DFT results

Task: estimate the DD-r²SCAN result for the N_O-V_O associate in sinoite (disilicon dinitride oxide) (lowest-energy configuration for each charge state) (remark: the supercell may bias an open shell's anisotropy; not checked against measurements).
Answer: slope of the defect formation energy versus biaxial strain in the (001) plane (tensile positive) for charge state 0 159 meV/% and strain derivative of the defect formation energy under uniaxial tension along [100], charge state 0 133 meV/%

Task: estimate the r2SCAN result for Sn_V in V2AlC (vanadium aluminum carbide) (space group P6_3/mmc).
Answer: magnetic moment on the Sn atom 0 μB, relaxation volume ΔV_rel 9.3 Å^3, shortest Sn-C interatomic distance 2.32 angstrom, shortest Sn-Al interatomic distance 2.68 angstrom and shortest Sn-V interatomic distance 2.90 angstrom

Q: What does r²SCAN on HSE06 geometries give for the Si_Zr-Sr_Zr associate in monoclinic zirconium dioxide (space group P2_1/c) (charge -1, spin 1/2, about C1 symmetry, nucleus: Zr with 7 O at 2.03 to 2.24 Å, 2.21 Å from the atom with the most spin) (remark: this charge is never the stable one)?
A: The quadrupolar coupling constant of ⁹¹Zr is 29.6 MHz and the Voronoi spin population of the atom is -0.008 electrons.

Q: What does ωB97M-V//ωB97X-D3(BJ) give for the gas-phase abstraction PtCl2(CO)2 + GeH3 → PtCl(CO)2 + GeH3Cl?
A: The Eckart tunneling correction factor for the highest transition state at 100 °C is 1, the Eckart tunneling correction factor for the highest transition state at 200 °C is 1, the Eckart tunneling correction factor for the highest transition state at 300 °C is 1 and the Eckart tunneling correction factor for the highest transition state at 400 °C is 1.

Q: What does r2SCAN give for Rh_Ga in ZB gallium arsenide (total magnetic moment 1 μB for q = +1 and 2 μB for q = 0) (remark: the spin is unsure; such energies were too low in their lab check)?
A: The vertical optical emission energy, conduction band to defect, charge +1 before capture is 0.53 eV, the vertical photoionisation energy for electron release from charge state 0 is 0.74 eV, the vertical emission energy for radiative capture of a hole by the defect in charge state 0 is 0.21 eV and the optical ionization energy (vertical) for hole detrapping from charge +1 is 0.43 eV.

Q: What does PBEsol give for randomly distributed substitutional Ag on Al sites in Al (aluminum) (space group Fm-3m) (concentration of 5.8 per 100 host sites)?
A: The typical nearest-neighbour Ag–Ag separation is 3.64 angstrom, the typical distance d(Ag–Al) to the closest Al atom is 2.83 angstrom and the typical nearest-neighbour Al–Al separation is 2.83 angstrom.

Task: estimate the HSE06 ΔSCF on r²SCAN+rVV10 geometries result for a C atom (in a molecule with no bond to the surface; bonded to 3 H and O) of intact adsorbed Hf(MeCp)2Me(OMe) on β-Si3N4(0001) with 6.0 NH2 and 6.0 NH per nm² (coverage 0.67 per nm²) (remark: its lab check passed, but had no case like this).
Answer: C 1s binding energy (referenced to the vacuum level of the adsorbate-free surface, calibrated to one measured line) 290.38 eV

Q: What does rev-vdW-DF2 give for AlH(CH3)2 on Al3Ti(110) with Al termination and an F precoverage of 15.0 per nm² (surface cell area 1.4 nm²) (remark: this method missed its lab check on clean surfaces; the surface itself rearranges; an adsorbed state may be short-lived; the layer has a lower arrangement that the search missed; may include a further rebuilding of the surface)?
A: The adsorbate binding energy (negative = attractive) is -0.97 eV.